scheelite CaO4W by r2SCAN+rVV10 => density 6.24 g/cc, E_hull (compound itself excluded from the hull) -135 meV atom⁻¹, energy of cohesion 6.58 eV per atom [measured: density = 6.1 g/cm³ (scheelite, specific gravity)]
H7Sr2Y in Imm2 by r2SCAN+rVV10 => density 3.48 g/cc, E_hull (compound itself excluded from the hull) 34 meV atom⁻¹, energy of cohesion 3.13 eV per atom
Be2NiRh in Fm-3m by GGA-PBEsol => density 7.83 g/cc, density of states at the Fermi level 0.28 per eV per atom
KNb3O7 in I-4m2 by GGA-PBEsol => density 5.35 g/cc, density of states at the Fermi level 0.15 per eV per atom
cubic ZnIn2S4 in Fd-3m by r2SCAN+rVV10 => density 4.72 g/cc, E_hull (compound itself excluded from the hull) -9 meV atom⁻¹, energy of cohesion 3.59 eV per atom [measured: density = 4.74 g/cm³ (spinel, prepared at 40 kbar and 670 K, quenched)]
PoSY2 in R-3m by r2SCAN+rVV10 => density 6.76 g/cc, E_hull (compound itself excluded from the hull) 20 meV atom⁻¹, energy of cohesion 5.32 eV per atom, density of states at the Fermi level 0.21 per eV per atom
Ba3Ge4O26Ta6 in P-62m by r²SCAN => density 6.46 g/cc, E_hull (compound itself excluded from the hull) 15 meV atom⁻¹, energy of cohesion 6.49 eV per atom
LiMgRh in P-6m2 by optB88-vdW => density 5.05 g/cc, density of states at the Fermi level 0.70 per eV per atom
NbO4Sb in Cc by r²SCAN => density 5.62 g/cc, E_hull (compound itself excluded from the hull) 5 meV atom⁻¹, energy of cohesion 5.69 eV per atom [measured: NbO4Sb (stibiocolumbite, Pna21): density = 5.728 g/cm³ (calculated from X-ray cell)]
BiO4Pa in P4/mmm by r²SCAN => density 10.21 g/cc, E_hull (compound itself excluded from the hull) -36 meV atom⁻¹, energy of cohesion 6.16 eV per atom
S3Sr2Th in P-3m1 by GGA-PBEsol => density 5.63 g/cc, density of states at the Fermi level 0.34 per eV per atom
B2C2Lu in P4/mbm by r²SCAN => density 7.57 g/cc, energy of cohesion 6.87 eV per atom, density of states at the Fermi level 0.15 per eV per atom
Zr2AuIn in I4/mmm by GGA-PBEsol => density 10.29 g/cc, density of states at the Fermi level 0.96 per eV per atom
Hg2AsP2Br in C2/c by r2SCAN+rVV10 => density 7.23 g/cc, E_hull (compound itself excluded from the hull) 22 meV atom⁻¹, energy of cohesion 2.38 eV per atom
As2Cd2Mg in P-3m1 by r²SCAN => density 5.94 g/cc, E_hull (compound itself excluded from the hull) 43 meV atom⁻¹, energy of cohesion 2.26 eV per atom
Ba4Pd3Si5 in P-6m2 by r²SCAN => density 5.40 g/cc, E_hull (compound itself excluded from the hull) 69 meV atom⁻¹, energy of cohesion 4.31 eV per atom, density of states at the Fermi level 0.86 per eV per atom